DFT results

According to r²SCAN, a neutral Na_Li center in rhombohedral NaLiNb2O6 (sodium lithium niobium oxide) in #146 (cell size N_atoms = 40) has an average displacement of first-nearest-neighbor atoms away from the defect site of 0.074 Å and a largest atomic shift in the host crystal of 0.127 Å. At the PBEsol level, a neutral V_Al center in tetragonal AlAs2Ga2P in #119 (cell size N_atoms = 30) shows an average displacement of first-nearest-neighbor atoms away from the defect site of -0.326 Å and a largest atomic shift in the host crystal of 0.338 Å. According to PBE, a neutral V_Nb center in orthorhombic Ta2NbN3 (tantalum niobium nitride) in #26 (cell size N_atoms = 24) has an average displacement of first-nearest-neighbor atoms away from the defect site of 0.104 Å and a largest atomic shift in the host crystal of 0.163 Å. At the PBE level, a neutral V_Cd center in cubic cadmium telluride (cell size N_atoms = 32) shows an average displacement of first-nearest-neighbor atoms away from the defect site of -0.236 Å and a largest atomic shift in the host crystal of 0.236 Å.